{"compound": "SrYAgSSe2", "space_group": "Cmcm", "method": "DFT-LDA", "remark": "doubtful: it includes the strain energy of another functional's geometry", "energy of formation [eV per atom]": -1.62}
{"compound": "Mo2VS3Se3", "space_group": "Cm", "method": "r²SCAN+D3(BJ)", "energy of formation [eV per atom]": -0.90}
{"compound": "YFe4As2", "space_group": "P4_2/mnm", "method": "HSE06 hybrid DFT", "remark": "doubtful: it includes the strain energy of another functional's geometry", "energy of formation [eV per atom]": -0.32}
{"compound": "Cu3Nb2O8", "space_group": "P-1", "method": "SevenNet-0 (machine-learned potential)", "remark": "not the ground state", "energy of formation [eV per atom]": -1.60}
{"compound": "ScAgCuIn", "space_group": "F-43m", "method": "PET-MAD-S 1.6 (machine-learned potential)", "energy of formation [eV per atom]": -0.31}
{"compound": "Zr2VSi2", "space_group": "P4/mbm", "method": "SOGGA", "remark": "doubtful: it includes the strain energy of another functional's geometry", "energy of formation [eV per atom]": -0.87}
{"compound": "Ca4LaY3Ir4Zn4", "space_group": "C2", "method": "SevenNet-l3i5 (machine-learned potential)", "energy of formation [eV per atom]": -0.51}
{"compound": "ZrCr5MoP4", "space_group": "Amm2", "method": "r2SCAN meta-GGA", "remark": "doubtful: it relaxed to a cell whose proportions differ from the given one's by over 8%", "energy of formation [eV per atom]": -0.56}
{"compound": "Ti6Cu4In5Pb", "space_group": "Amm2", "method": "GGA-PBEsol", "energy of formation [eV per atom]": -0.15}
{"compound": "In4Al2P3As3", "space_group": "R3", "method": "MS0", "remark": "doubtful: it includes the strain energy of another functional's geometry", "energy of formation [eV per atom]": -0.38}
{"compound": "CoSbTe", "space_group": "P21/c", "method": "GGA-PBEsol", "energy of formation [eV per atom]": -0.29}
{"compound": "titanium monoboride", "space_group": "Pnma", "method": "HSE06 hybrid DFT", "remark": "doubtful: it includes the strain energy of another functional's geometry", "energy of formation [eV per atom]": -0.93, "observed": "formation enthalpy -160.2 kJ/mol (orthorhombic, 298 K)"}
{"compound": "MgAg3Ga3", "space_group": "R-3", "method": "OFR2", "remark": "doubtful: it includes the strain energy of another functional's geometry", "energy of formation [eV per atom]": -0.03}
{"compound": "Nb6Zn2MgIn3", "space_group": "I4mm", "method": "r2SCAN meta-GGA", "energy of formation [eV per atom]": -0.05}
{"compound": "YSc2N3", "space_group": "P4/nmm", "method": "r²SCAN+rVV10", "remark": "doubtful: it includes the strain energy of another functional's geometry", "energy of formation [eV per atom]": -2.17}
{"compound": "Mg4Rh8Al3Si", "space_group": "Pm-3m", "method": "MACE-MPA-0 (machine-learned potential)", "energy of formation [eV per atom]": -0.84}
{"compound": "SrNi4P2", "space_group": "Cmmm", "method": "PET-OMat-S (machine-learned potential)", "energy of formation [eV per atom]": -0.60}
{"compound": "CdHgZn6Te8", "space_group": "Cm", "method": "AM05", "remark": "doubtful: it includes the strain energy of another functional's geometry", "energy of formation [eV per atom]": -0.23}
{"compound": "Si6CSn5", "space_group": "C2", "method": "r2SCAN meta-GGA", "energy of formation [eV per atom]": 0.28}
{"compound": "Ta2VNi6Zn3", "space_group": "Cmmm", "method": "GGA-PBEsol", "energy of formation [eV per atom]": -0.26}
{"compound": "FeCo2", "space_group": "C2/m", "method": "SOGGA", "remark": "doubtful: it includes the strain energy of another functional's geometry", "energy of formation [eV per atom]": 0.03}
{"compound": "Hf2FePtSb2", "space_group": "I-42d", "method": "r²SCAN+rVV10", "energy of formation [eV per atom]": -0.75}
{"compound": "SnTiS2Te2", "space_group": "Imm2", "method": "GGA-PBEsol", "energy of formation [eV per atom]": -0.61}
{"compound": "LuBiO3", "space_group": "Pnma", "method": "WC", "remark": "doubtful: it includes the strain energy of another functional's geometry", "energy of formation [eV per atom]": -2.40}